Simulation summary

Calculations on the gas-phase dissociative electron attachment e⁻ + Ga(SiH3)3 → Ga(SiH3)2 + SiH3⁻ with r2SCAN-D4//ωB97X-D3(BJ) (remark: not checked against measurements) yield a thermodynamic threshold (T = 0 K) of 1.39 eV.

Calculations on the gas-phase dissociative ionization e⁻ + dmap → (CH3)2NCH2C(O)CH3 + H⁺ + 2 e⁻ (parent molecule: 1-dimethylamino-2-propoxyl radical) with PBE0-D3(BJ)//ωB97X-D3(BJ) (remark: not checked against measurements) yield a thermodynamic threshold (T = 0 K) of 14.40 eV.

With ωB97M-V//ωB97X-D3(BJ), we obtain for the gas-phase dissociative ionization e⁻ + C2H2 → C2H + H⁺ + 2 e⁻ (parent molecule: acetylene) a thermodynamic threshold (T = 0 K) of 19.27 eV.

Calculations on the gas-phase dissociative ionization e⁻ + MnBr(CO)5 → Mn(CO)5 + Br⁺ + 2 e⁻ with PBE0-D3(BJ)//ωB97X-D3(BJ) (remark: not checked against measurements; the double hybrid and the other functionals disagree) yield a thermodynamic threshold (T = 0 K) of 14.41 eV.

Calculations on dissociative electron attachment to gas-phase BCl2(OSiH3) yielding rearranged BCl(OSiH3)⁻ and Cl with ωB97M-V//ωB97X-D3(BJ) (remark: not checked against measurements) yield a thermodynamic threshold (T = 0 K) of 2.59 eV.

With B2GP-PLYP-D3(BJ)//ωB97X-D3(BJ), we obtain for the gas-phase dissociative electron attachment e⁻ + Mo(NtBu)Cl2 → Mo(NtBu)Cl⁻ + Cl (remark: not checked against measurements; spin-contaminated) a thermodynamic threshold (T = 0 K) of 2.97 eV.

Calculations on the gas-phase dissociative electron attachment e⁻ + SiMe2(iPr) → SiMe2 + iPr⁻ with CCSD(T)//ωB97X-D3(BJ) (remark: not checked against measurements) yield a thermodynamic threshold (T = 0 K) of 2.59 eV.

With r2SCAN-D4//ωB97X-D3(BJ), we obtain for the formation of the RuBr3⁺/Br⁻ ion pair in electron collisions with free RuBr4 molecules (remark: not checked against measurements; a ground state's spin is unsure) a thermodynamic threshold (T = 0 K) of 7.76 eV.

With B2GP-PLYP-D3(BJ)//ωB97X-D3(BJ), we obtain for dissociative ionization of gaseous GeH3(NiPr2) by electron impact to give GeH3, rearranged NiPr2⁺ and 2 outgoing electrons (remark: not checked against measurements) a thermodynamic threshold (T = 0 K) of 8.05 eV.

With r2SCAN-D4//ωB97X-D3(BJ), we obtain for the gas-phase ion-pair formation e⁻ + AlMe2 → AlMe⁺ + CH3⁻ + e⁻ (remark: not checked against measurements) a thermodynamic threshold (T = 0 K) of 9.69 eV.

With r2SCAN-D4//ωB97X-D3(BJ), we obtain for the gas-phase dissociative ionization e⁻ + GaEtCl2 → GaCl2 + C2H5⁺ + 2 e⁻ (remark: not checked against measurements) a thermodynamic threshold (T = 0 K) of 11.05 eV.

Calculations on the gas-phase EI fragmentation HfCl3I + e⁻ → [HfCl3]⁺ + I + 2e⁻ with PBE0-D3(BJ)//ωB97X-D3(BJ) (remark: not checked against measurements) yield a thermodynamic threshold (T = 0 K) of 11.45 eV.